Computed values

formula  symmetry  theory  theoretical bandgap [eV]
LiCrSi2O6 pyroxene  P2_1/c  HSE06  5.31